- Ga4 S2 Se1 Te1 (Cm): PBEsol+D3(BJ) (remark: doubtful: it includes the strain energy of another functional's geometry) energy of mixing from Ga2SeS and Ga2TeS in the C2/m structure 8.698 meV/atom